With r2SCAN, we obtain for SmNi2As2 (space group P4/nmm) an unscreened Drude plasma energy of 3.99 eV, a minimum principal-axis bare plasma energy ħω_p,min of 3.24 eV, a ħω of the lowest plasmon of 17.84 eV, a solar absorptance of an opaque sample of 45 %, a VLT (10 nm film) of 26 % and a width of the photon-energy range with hyperbolic dispersion of 0.00 eV. With r2SCAN, we obtain for trigonal ZrFe2P2 (space group No. 164) an unscreened Drude plasma energy of 2.62 eV, a ħω of the lowest plasmon of 20.11 eV, a solar absorptance of an opaque sample of 48 %, a VLT (10 nm film) of 31 % and an average interband dielectric loss factor ε″ over the 800–2500 nm band of 33.